{"formula": "Y2RhSn", "sg": "P21/m", "case": "(010) surface, 5.8 Å film", "xc": "HSE", "remark": "doubtful: it includes the strain energy of another functional's geometry", "specific surface energy [J m-2]": 1.21}